{"compound": "YSeI", "space_group": "No. 59", "system": "-3% biaxial strain in the (001) plane, other dimensions held", "method": "optB88-vdW", "energy relative to the unstrained cell [meV/atom]": 20.61, "mean in-plane stress, positive in tension [GPa]": -3.365}
{"compound": "NaLuRuH6", "space_group": "No. 216", "system": "+4.5% shear strain between [110] and [001]", "method": "DFT (r2SCAN)", "energy relative to the unstrained cell [meV/atom]": 2.965, "shear stress [GPa]": 2.325}
{"compound": "Hf2GeN4", "space_group": "No. 122", "system": "-2.4% uniaxial strain along [001]", "method": "r2SCAN+D3(BJ)-ATM+SOC", "energy relative to the unstrained cell [meV/atom]": 6.248, "uniaxial stress, positive in tension [GPa]": -6.749}
{"compound": "Cu2SiS3", "space_group": "No. 36", "system": "+2% uniaxial strain along [100], other dimensions held", "method": "r2SCAN+rVV10", "energy relative to the unstrained cell [meV/atom]": 3.049, "uniaxial stress, positive in tension [GPa]": 2.805}
{"compound": "ordered In0.4Ga0.4Al0.2As", "space_group": "No. 119", "system": "+0.8% biaxial strain in the (001) plane", "method": "DFT (r2SCAN)", "energy relative to the unstrained cell [meV/atom]": 0.998, "mean in-plane stress, positive in tension [GPa]": 0.793}
{"compound": "chalcopyrite-type zinc tin phosphide", "system": "+3% uniaxial strain along [110], other dimensions held", "method": "DFT (PBEsol)", "energy relative to the unstrained cell [meV/atom]": 8.041, "uniaxial stress, positive in tension [GPa]": 3.754}
{"compound": "BaSrAl2Ga2O8", "space_group": "P-3", "system": "+0.5% biaxial strain in the (0001) plane", "method": "r2SCAN+SOC", "energy relative to the unstrained cell [meV/atom]": 0.509, "mean in-plane stress, positive in tension [GPa]": 1.159}
{"compound": "K2CaIBr3", "space_group": "Cm", "system": "+2% uniaxial strain along [010]", "method": "DFT (PBEsol)", "energy relative to the unstrained cell [meV/atom]": 1.182, "uniaxial stress, positive in tension [GPa]": 0.555}
{"compound": "Ge2Sn4Se5Te", "space_group": "No. 156", "system": "-1.5% biaxial strain in the (11-20) plane", "method": "DFT (r2SCAN)", "energy relative to the unstrained cell [meV/atom]": 2.655, "mean in-plane stress, positive in tension [GPa]": -1.084}
{"compound": "ordered In0.5Al0.5As0.75Sb0.25", "space_group": "No. 160", "system": "+3% uniaxial strain along [1-100], other dimensions held", "method": "PET-OMat-S (machine-learned potential)", "energy relative to the unstrained cell [meV/atom]": 6.303, "uniaxial stress, positive in tension [GPa]": 2.346}
{"compound": "ordered AlP0.5Sb0.5", "space_group": "No. 160", "system": "-1.5% biaxial strain in the (10-10) plane", "method": "DFT (r2SCAN)", "energy relative to the unstrained cell [meV/atom]": 5.098, "mean in-plane stress, positive in tension [GPa]": -2.227}
{"compound": "aluminum thiophosphate", "space_group": "No. 82", "system": "-3% biaxial strain in the (001) plane, other dimensions held", "method": "DFT (PBEsol)", "energy relative to the unstrained cell [meV/atom]": 6.431, "mean in-plane stress, positive in tension [GPa]": -1.683}